- rhombohedral KIrSe₂ in No. 166: PET-OMAD-S (machine-learned potential) shear modulus (Hill average) 32.46 GPa, Young's modulus (Hill average) 82.82 GPa, elastic constant C11 144.1 GPa, elastic constant C12 42.42 GPa, elastic constant C13 37.75 GPa, elastic constant C33 68.03 GPa
- Sn2Ge9Si in P3m1: SevenNet-0 (machine-learned potential) shear modulus (Hill average) 10.57 GPa, Young's modulus (Hill average) 29.37 GPa, elastic constant C11 57.06 GPa, elastic constant C12 35.89 GPa, elastic constant C13 35.40 GPa, elastic constant C33 70.35 GPa
- hexagonal erbium dialuminide in No. 191: PET-OMat-S (machine-learned potential) shear modulus (Hill average) 59.07 GPa, Young's modulus (Hill average) 141.4 GPa, elastic constant C11 161.7 GPa, elastic constant C12 39.72 GPa, elastic constant C13 49.25 GPa, elastic constant C33 109.0 GPa
- tetragonal Mn₂CdSi in No. 123: PET-OMat-S (machine-learned potential) shear modulus (Hill average) 28.31 GPa, Young's modulus (Hill average) 78.46 GPa, elastic constant C11 198.9 GPa, elastic constant C12 67.79 GPa, elastic constant C13 98.49 GPa, elastic constant C33 121.9 GPa
- rhombohedral Cd₂YSbO₆ in No. 146: MACE-MPA-0 (machine-learned potential) shear modulus (Hill average) 59.00 GPa, Young's modulus (Hill average) 155.1 GPa, elastic constant C11 247.7 GPa, elastic constant C12 121.7 GPa, elastic constant C13 96.85 GPa, elastic constant C33 165.6 GPa
- Cd4SSe2Te in P3m1: PBEsol shear modulus (Hill average) 14.38 GPa, Young's modulus (Hill average) 39.37 GPa, elastic constant C11 69.88 GPa, elastic constant C12 42.53 GPa, elastic constant C13 36.00 GPa, elastic constant C33 80.55 GPa
- cubic Li₃TaSe₄ in No. 215: PET-OMat-S (machine-learned potential) shear modulus (Hill average) 5.20 GPa, Young's modulus (Hill average) 13.16 GPa, elastic constant C11 24.82 GPa, elastic constant C12 1.65 GPa, elastic constant C44 2.83 GPa, Poisson's ratio (Hill average) 0.266
- tetragonal WRu₂Zn in No. 123: PET-OMat-S (machine-learned potential) shear modulus (Hill average) 89.29 GPa, Young's modulus (Hill average) 235.8 GPa, elastic constant C11 300.1 GPa, elastic constant C12 202.5 GPa, elastic constant C13 164.9 GPa, elastic constant C33 304.8 GPa
- tetragonal MgNbPt₂ in No. 123: PET-OMat-S (machine-learned potential) shear modulus (Hill average) 85.11 GPa, Young's modulus (Hill average) 216.4 GPa, elastic constant C11 290.3 GPa, elastic constant C12 70.10 GPa, elastic constant C13 118.7 GPa, elastic constant C33 226.0 GPa
- cubic Ba₂ZrSnO₆ in No. 225: PET-OMAD-S (machine-learned potential) shear modulus (Hill average) 89.78 GPa, Young's modulus (Hill average) 224.9 GPa, elastic constant C11 282.3 GPa, elastic constant C12 86.22 GPa, elastic constant C44 84.66 GPa, Poisson's ratio (Hill average) 0.253
- Ca2OsO6 in P-3: PBEsol shear modulus (Hill average) 24.89 GPa, Young's modulus (Hill average) 67.85 GPa, elastic constant C11 170.6 GPa, elastic constant C12 70.50 GPa, elastic constant C13 33.56 GPa, elastic constant C33 139.1 GPa
- tetragonal HfTi₂Zn in No. 123: PET-MAD-S 1.6 (machine-learned potential) shear modulus (Hill average) 28.53 GPa, Young's modulus (Hill average) 78.39 GPa, elastic constant C11 120.7 GPa, elastic constant C12 102.6 GPa, elastic constant C13 91.62 GPa, elastic constant C33 120.2 GPa
- trigonal Ge₂P₂Te₅ in No. 164: rVV10 shear modulus (Hill average) 27.15 GPa, Young's modulus (Hill average) 66.83 GPa, elastic constant C11 91.88 GPa, elastic constant C12 21.55 GPa, elastic constant C13 27.61 GPa
- Y6Pd2LiAg3 in I4mm: MACE-MPA-0 (machine-learned potential) shear modulus (Hill average) 27.06 GPa, Young's modulus (Hill average) 70.56 GPa, highest zone-centre vibration of the computed cell 279.7 cm⁻¹, energy of mixing from Y3PdAg2 and Y3PdLi2 in the P4/mmm structure -7.392 meV/atom, Poisson's ratio (Hill average) 0.304, longitudinal speed of sound in a polycrystal 3.897 km/s
- tetragonal Sc₃Pd₂Zn in No. 123: PET-OMat-S (machine-learned potential) shear modulus (Hill average) 38.59 GPa, Young's modulus (Hill average) 102.0 GPa, elastic constant C11 133.8 GPa, elastic constant C12 79.47 GPa, elastic constant C13 75.08 GPa, elastic constant C33 128.8 GPa
- orthorhombic Li₂MgCl₄ in No. 65: PBEsol shear modulus (Hill average) 16.62 GPa, Young's modulus (Hill average) 41.03 GPa, highest zone-centre vibration of the computed cell 383.4 cm⁻¹, Poisson's ratio (Hill average) 0.235, longitudinal speed of sound in a polycrystal 4.627 km/s, transverse speed of sound in a polycrystal 2.725 km/s
- trigonal CsTlTiF₆ in No. 149: PBEsol shear modulus (Hill average) 5.20 GPa, Young's modulus (Hill average) 14.11 GPa, elastic constant C11 35.10 GPa, elastic constant C12 27.59 GPa, elastic constant C13 9.84 GPa
- monoclinic K₂Na₂SnO₄ in No. 12: SevenNet-l3i5+D3(BJ) (machine-learned potential) shear modulus (Hill average) 31.84 GPa, Young's modulus (Hill average) 78.77 GPa, Poisson's ratio (Hill average) 0.237, longitudinal speed of sound in a polycrystal 5.110 km/s, transverse speed of sound in a polycrystal 3.000 km/s, elastic Debye temperature 392.9 K
- tetragonal CuAgAl₂Te₄ in No. 82: PET-OMAD-S (machine-learned potential) shear modulus (Hill average) 19.09 GPa, Young's modulus (Hill average) 50.98 GPa, highest zone-centre vibration of the computed cell 313.8 cm⁻¹, energy of mixing from AgAlTe2 and CuAlTe2 in the I-42d structure 5.438 meV/atom, Poisson's ratio (Hill average) 0.336, longitudinal speed of sound in a polycrystal 3.791 km/s
- tetragonal Fr₂NbSeICl₄ in No. 107: PET-MAD-S 1.6 (machine-learned potential) shear modulus (Hill average) 7.65 GPa, Young's modulus (Hill average) 19.58 GPa, elastic constant C11 28.74 GPa, elastic constant C12 11.35 GPa, elastic constant C13 11.43 GPa, elastic constant C33 14.99 GPa
- cubic MgSc₂Au in No. 225: PET-OMAD-S (machine-learned potential) shear modulus (Hill average) 35.76 GPa, Young's modulus (Hill average) 93.30 GPa, elastic constant C11 104.3 GPa, elastic constant C12 67.07 GPa, elastic constant C44 55.29 GPa, Poisson's ratio (Hill average) 0.304
- monoclinic ZnSnSbP in No. 9: PET-OMAD-S (machine-learned potential) shear modulus (Hill average) 27.22 GPa, Young's modulus (Hill average) 70.26 GPa, highest zone-centre vibration of the computed cell 328.4 cm⁻¹, energy of mixing from ZnSnP2 and ZnSnSb2 in the I-42d structure 20.92 meV/atom, Poisson's ratio (Hill average) 0.290, longitudinal speed of sound in a polycrystal 4.152 km/s
- orthorhombic Mg₅S₃SeTe in No. 44: PBEsol shear modulus (Hill average) 15.33 GPa, Young's modulus (Hill average) 41.74 GPa, Poisson's ratio (Hill average) 0.361, longitudinal speed of sound in a polycrystal 5.024 km/s, transverse speed of sound in a polycrystal 2.340 km/s
- Ti2CuAl in Pmmm: PET-OMAD-S (machine-learned potential) shear modulus (Hill average) 39.53 GPa, Young's modulus (Hill average) 106.3 GPa, Poisson's ratio (Hill average) 0.344, longitudinal speed of sound in a polycrystal 5.625 km/s, transverse speed of sound in a polycrystal 2.740 km/s, elastic Debye temperature 374.2 K